First-principles data

low-cristobalite SiO<sub>2</sub>(101) carrying 4.9 single (Q³) SiOH groups per 100 Å², reaction Sn-O-H* + TiCl4 → Sn-O-TiCl3* + HCl (next cycle's ligand exchange; following O-H* + SnCl4 → O-SnCl3* + HCl and then O-SnCl3* + H2O → O-SnCl2(OH)* + HCl and then O-SnCl2(OH)* + H2O → O-SnCl(OH)2* + HCl and then O-SnCl(OH)2* + H2O → O-Sn(OH)3* + HCl; the grafted Sn is bonded to one O and one OH of the surface), simulation cell of area 1.63 nm² by RPBE//r²SCAN+rVV10 (remark: not checked against measurements; the starting surface has a lower form) → reactant adsorption energy (negative if bound) -0.23 eV, E<sub>rxn</sub> (non-interacting reactants to non-interacting products) 0.24 eV, overall reaction energy at the most favourable site found (isolated reactants → isolated products) 0.19 eV, reaction energy from isolated reactants to adsorbed products (before desorption) 0.19 eV, volatile by-product desorption energy 0.05 eV
β-Si<sub>3</sub>N<sub>4</sub>(0001) functionalized with 6.0 NH<sub>2</sub> and 6.0 NH per square nanometer, reaction N-H* + BMe3 → N-BMe2* + CH4 (first ligand exchange), simulation cell of area 1.50 nm² by HSE06-D3(BJ)//r²SCAN+rVV10 with a ωB97M-V cluster correction (remark: not checked against measurements) → reactant adsorption energy (negative if bound) -0.90 eV, E<sub>rxn</sub> (non-interacting reactants to non-interacting products) -1.46 eV, reaction energy from isolated reactants to adsorbed products (before desorption) -1.59 eV, volatile by-product desorption energy 0.13 eV
Si(111)-Br surface, reaction H(g) + Br* → HBr(g) (abstraction by a radical) at a surface Si atom, surface supercell of 1.15 nm² by r²SCAN+rVV10 (remark: not checked against measurements; its electronic state is in doubt) → adsorption energy before reaction (negative if bound) -0.44 eV
dimerized Si<sub>0.5</sub>Ge<sub>0.5</sub>(100)-(2×1) with all dimer atoms singly capped by chlorine, etch step H(g) → H (on the site's neighbour Si), with the surface's Si-Si parted (the first reaction of H• near the Ge-Si back bond of (*Ge)(*Si)(*SiCl)GeCl), near the site: one Si that starts bonded to Si at 2.35, Si at 2.37, Si at 2.38 and Ge at 2.41 Å, 1.22 nm² cell by HSE06-D3(BJ)//r²SCAN+rVV10 with a ωB97M-V cluster correction (remark: not checked against measurements; one random arrangement of the alloy) → reactant adsorption energy (negative if bound) -0.03 eV, ΔE (separated reactants → product) -0.98 eV
chlorinated (-111) facet of m-HfO<sub>2</sub> carrying 9.2 Cl per square nanometre, ligand transfer Cl* + Hdmae → dmae* + HCl (dmae = 2-dimethylaminoethoxide), which hands dmae to a top Hf atom (originally bonded to 4 O and 3 Cl), cell area 1.31 nm² by HSE06-D3(BJ)//r²SCAN+rVV10 (remark: not checked against measurements; includes the strain of a crowded layer) → adsorption energy before reaction (negative if bound) -0.75 eV
H/Ge(100)-(2×1) with H-Ge-Ge-H dimers, etch step (*Ge)2(*GeH)Ge• + CCl4(g) → (*Ge)2(*GeH)GeCl + CCl3(g) (the dangling bond taking Cl from CCl4), in-plane cell area of 1.28 nm² by HSE06-D3(BJ)//r²SCAN+rVV10 with a ωB97M-V cluster correction (remark: not checked against measurements) → reactant adsorption energy (negative if bound) -0.31 eV, E<sub>rxn</sub> (non-interacting products minus non-interacting reactants) -0.83 eV, reaction energy from separated reactants to adsorbed products -1.11 eV, desorption energy E<sub>des</sub> of the volatile product 0.27 eV
fluorinated monoclinic ZrO2(001), with 7.5 bridging F per nm², etch step HCl(g) → Cl (on 1 Zr) + H (on 1 O) (HCl splitting its H-Cl bond, starting over Zr and O), in-plane cell area of 1.07 nm² by HSE06-D3(BJ)//r²SCAN+rVV10 (remark: not checked against measurements) → reactant adsorption energy (negative if bound) -0.32 eV, ΔE (separated reactants → product) -1.32 eV